First-principles data

Ce₂UOs₃ [R3̄m, No. 166]; r2SCAN meta-GGA; theoretical E_gap 0.0 eV
Ag₄CoF₇ [P1̄, No. 2]; r2SCAN+U; B/G ratio 4.12; longitudinal wave velocity 3.21 km/s; transverse elastic wave velocity vt 1.37 km/s; average elastic wave velocity vm 1.55 km/s; ΘD 193 K; minimum lattice thermal conductivity 0.58 W/(m K)